Calculated properties

amorphous InGaZnO$_{4}$ surface at a coverage of 6.9 OH per nm², surface Ga atom (bonded to 4 O; 2.5 Å below the surface's top heavy atom; one of 2 alike) | PBEsol ΔSCF on r2SCAN+rVV10 geometries (remark: its lab check passed, but had no case like this; one small patch, and a learned potential made the glass; the surface is metastable, as it has a lower form) | Ga 2p3/2 chemical shift referenced to the substrate's own Ga 2p3/2 line 0.52 eV
substitutional F at the O site in an amorphous Al$_{2}$O$_{3}$ stack between TaN(001) electrodes with 4.8 extra O/nm², at interface 1, 2.1 Å away from the last atomic plane of the electrode, bonded to 2×Al and 1×Ta, 8.0×10¹³ cm⁻² | HSE06 (remark: one site in one model; only its sign was checked against measurements) | shift in electron barrier height (positive if the EWF increases) -0.17 eV
ZB Ga$_{0.75}$Sc$_{0.25}$N containing 16.7% aluminum (cation basis), cell and ions relaxed to zero stress, single Ga$_{28}$Sc$_{12}$Al$_{8}$N$_{48}$ SQS cell | HSE06 on r2SCAN+rVV10 geometries (remark: not checked against measurements) | valence band edge relative to the wurtzite VBM, with levels aligned at the anions -0.12 eV | conduction-band offset relative to the wurtzite phase, aligned at the anions -0.21 eV
the aqueous cleavage of the Ge-O bond of Ge(OH)3-OGe(OH)3 (a cluster model of GeO2) by HF2⁻, 3 further explicit waters, etchant at 1 mol/L, associative path | ωB97M-V/C-PCM//B3LYP-D4 (remark: this method missed its lab check) | complexation free energy at 25 °C (reactant complex minus separated reactants) -5.1 kJ/mol | relative Gibbs energy of TS1 (Ge-F formation, 25 °C, separated reactants taken as zero) 3.4 kJ/mol | Gibbs energy change from the separated reactants to the first intermediate (adduct) at 25 °C 1.9 kJ/mol | ΔG of TS2 vs. separated reactants (H transfer, 25 °C) 3.4 kJ/mol | Gibbs free energy of the second intermediate (adduct) relative to the separated reactants at 25 °C 2.4 kJ/mol | ΔG(TS3, Ge–O cleavage) vs. separated reactants at 25 °C 11.9 kJ/mol
a-SiO$_{2}$ with a surface OH coverage of 4.1 per nm², reaction O-H* + Hf(NMe2)4 → O-Hf(NMe2)3* + HNMe2 (Hf(NMe2)4 = tetrakis(dimethylamido)hafnium) at a full inhibitor layer of methanesulfonic acid (bound by MeSO3H + OH* → CH3SO3* + H2O; 3.4 per nm²), less one molecule per cell,, in-plane cell area 1.45 nm² | ωB97M-V//r2SCAN+rVV10 (remark: not checked against measurements; one patch of a glass that a learned potential made; the slab has a lower form) | ΔE, separated reactants → adsorbed products -1.31 eV | energy of the separated products relative to the separated reactants -0.71 eV
orthorhombic CaSi (Cmcm, orthorhombic), Si-rich by 0.2 at.% | RPBE + dilute-defect thermodynamics (remark: the same calculation in r2SCAN missed its lab check on diffusion in compounds) | effective activation energy of Ca vacancy diffusion along the c axis at 300 °C (formation + migration) 1.35 eV | effective activation energy of Si vacancy diffusion along the c axis at 300 °C (formation + migration) 2.82 eV | effective activation energy for diffusion along c via the Ca antisite-vacancy pair at 300 °C (formation + migration) 7.94 eV | effective activation energy for divacancy-mediated diffusion along the c axis at 300 °C (formation + migration) 3.07 eV | E$_{a}$,eff for Ca_i-mediated diffusion along [001] at 300 °C (formation + migration) 5.81 eV
clean Si(001)-2×1 with rebonded SB steps, reaction SiH2Cl2(g) → SiHCl2* + H* (dissociative adsorption) at the two atoms of the upper terrace's last dimer (bare Si and bare Si), 4.73 nm² cell | r2SCAN+rVV10 (remark: the steps were kept buckled, though a level form with spins is lower in some methods) | TS distance between the two Si atoms that become bonded 2.95 Å | d(H–Si) at the TS (bond formed) 1.69 Å | transition-state interatomic distance of the Si–H bond broken in the reaction 1.60 Å | lower bound on ν$_{imag}$ at the transition state 94 1/cm
polar orthorhombic (Pca21) Hf0.5Zr0.5O2 with Gd on 3.12% of the cation sites and Ta on 3.12% of the cation sites, stress-free, one quasi-random Hf15Zr15GdTaO64 cell | r2SCAN+rVV10 | ρ 8.341 g cm⁻³ | effective polar phonon frequency 306 1/cm